First-principles data

## amorphous form of HfF4, ligand transfer F* + BCl3 → Cl* + BFCl2, which hands Cl to a top Hf atom (originally bonded to 6 F), 1.39 nm² surface cell
transition-state theory on RPBE//r²SCAN+rVV10 results
remark: r2SCAN+rVV10 missed its lab check on barriers; a lower path may exist; much of the barrier may be the way back from a partly reacted state; one site of one small amorphous model; this method's largest rise lies between other states
base-10 logarithm of the forward rate per unoccupied site in s⁻¹, from the gas at 1 Torr, 150 °C: -7.8
base-10 logarithm of the forward rate per unoccupied site in s⁻¹, from the gas at 1 Torr, 250 °C: -6.2
base-10 logarithm of the forward rate per unoccupied site in s⁻¹, from the gas at 1 Torr, 350 °C: -5.0

## (10-10) 180° domain wall in wurtzite Zn0.500Mg0.500O, zigzag inversion domain wall IDB*, one random distribution of the alloying elements, 216 sites in the model
r²SCAN+rVV10 results
cell length a (monodomain): 3.247 Å
c (single domain): 5.132 Å

## reaction [Hg(H2O)6]²⁺ ⇌ [Hg(OH)(H2O)3]⁺ + 2 H2O + H⁺ in aqueous solution
r²SCAN-D4/SMD//B3LYP-D4 with 12 explicit outer waters results
remark: the same calculation in ωB97M-V/SMD missed its lab check; the method's mean absolute error on like measurements is 2.6 log units
pK_a at 25 °C: 0.4

## beta-Ga2O3 (space group C2/m), F(O)-Vac(Ga) pair, charge +1, spin 3/2, on the Ga site with 4 O at a mean 1.84 Å and the O site with 3 Ga at a mean 1.91 Å, about Cs symmetry, nucleus: F with 2 Ga at 1.96 Å, part of the defect, 3.06 Å from the atom with the most spin
HSE06 hybrid DFT results
remark: the ground state is unsure
Voronoi atomic spin population ρ: 0.003 electrons
N_p↑ − N_p↓ in the atom's PAW sphere: 0.003 electrons

## fluorinated hexagonal La2O3(0001), with 15.0 F per nm², surface O atom (bonded to 4 La; 2.3 Å below the surface's top heavy atom)
HSE06 ΔSCF on r²SCAN+rVV10 geometries results
remark: its lab check passed, but had no case like this; one of several forms of this termination; the surface is metastable, as it has a lower form; the substrate's O line converged slowly; a little less sure, as it converged slowly
O 1s binding energy shift relative to the substrate peak: 0.19 eV

## acetylacetone (Hacac) adsorbed on the Ru(10-11) surface, Hacac: acetylacetone (enol)
r²SCAN+rVV10//rev-vdW-DF2 results
remark: the same calculation in rev-vdW-DF2 missed its lab check
surface binding energy of the adsorbate, E_b (negative if bound): -2.54 eV
formation energy referenced to gas-phase CH4, H2O and H2: 3.49 eV

## Pd2In3 (space group P-3m1)
r²SCAN + spin-orbit coupling results
remark: not checked against measurements
electron-phonon coupling parameter: 0.247
a-axis transport EPC constant: 0.260
λ_tr along the c axis: 0.245
ω_ln (log-averaged phonon frequency): 11.3 meV

## wurtzite AlN, H(N), 1×10²⁰ cm⁻³ neutral defects, hydrogen relaxed off-site into a vacancy–interstitial-like configuration, at 300 K in the relaxation time approximation
PBEsol (partly with r²SCAN force constants) + T-matrix and Boltzmann transport results
remark: the same calculation in r2SCAN missed its lab check
frequency below which phonons carry 50% of the heat: 3.3 THz
phonon MFP at 50% thermal conductivity accumulation: 210 nm